Calculated properties

DFT-PBEsol gives La2Co3 (space group Cmce) (+2% biaxial strain parallel to (001)) a magnetization M of 0.40 μB/atom.

MACE-MPA-0 (machine-learned potential) predicts that SrBeO2 (space group Cmcm) has an enthalpy of formation of -2.79 eV per atom.

DFT-PBE predicts that YAlO3 (yttrium orthoaluminate) (space group Imma) (+2% (001) biaxial strain, out-of-plane dimension fixed) has a calculated band gap Eg of 4.45 eV.

When unstrained SnCl2 (Pnma) is measured, the band gap is 3.9 eV. rev-vdW-DF2 gives PbCl2-type stannous chloride (+4.5% biaxial strain parallel to (100)) a calculated smallest valence-to-conduction band gap at the same k-point of 3.249 eV.

DFT-HSE06 gives Ge2Si3 (space group Cm) (P = 2 GPa) a calculated smallest valence-to-conduction band gap at the same k-point of 1.490 eV.

DFT-PBEsol predicts that CaZrCd4Sb4 (space group P2/m) (-0.5% biaxial strain parallel to (001)) has an a-axis length of 6.964 angstrom, a length of lattice vector b of 5.032 angstrom, a cell length c of 7.495 angstrom, a ρ_calc of 6.755 g/cm³, an average distance from each atom to its closest neighbor of 2.918 angstrom and a minimum distance from Cd to its nearest neighbors of 2.871 angstrom.

DFT-PBE predicts that Cd3ZnS4 (space group P3m1) (+1.2% biaxial strain in the (0001) plane) has a hole effective mass (harmonic mean over directions) of 0.345 m_e, a strain energy of 2.114 meV per atom and an average in-plane stress (σxx + σyy)/2 (tensile > 0) of 1.061 GPa.

DFT-r2SCAN gives Co3Pt2Pd2 (space group I4/mmm) a magnetization M of 1.03 μB/atom.

DFT-PBE gives Y9V8Fe2Ge10 (space group Immm) an a-axis length of 5.669 angstrom, a length of lattice vector b of 13.21 angstrom and a cell length c of 14.53 angstrom.

Measurements on unstrained SiO2 (amorphous, fused silica) find a band gap of 9.0 eV (298 K). DFT-PBE gives SiO2 (silica) (space group P6222) (+3% biaxial strain parallel to (0001)) a calculated band gap Eg of 5.38 eV.

DFT-r2SCAN predicts that In2Cr2O7 (space group R-3m) has a maximum site-projected spin moment of 2.830 μB.

rev-vdW-DF2 predicts that HfMoS3Te (space group P3m1) (+2% (0001) biaxial strain, out-of-plane dimension fixed) has a DOS within ~0.2 eV of EF of 0.278 states/eV per atom, a strain energy of 10.58 meV per atom and an average in-plane stress (σxx + σyy)/2 (tensile > 0) of 3.908 GPa.

DFT-PBEsol predicts that KMnS2 (space group C2/c) has a maximum site-projected spin moment of 1.682 μB.

DFT-PBEsol predicts that K2BiNbO6 (space group Fm-3m) has a lowest q = 0 optical phonon frequency ν_opt (minus sign if imaginary) of 82.97 cm⁻¹.

PET-MAD-S 1.6 (machine-learned potential) gives HfTa2NbC4 (space group I4/mmm) (+0.75% biaxial strain in the (110) plane) an atomic volume of 11.5 A^3/atom.

DFT-HSE06 predicts that MgSiNSb (space group P3m1) has a calculated band gap Eg of 0.84 eV.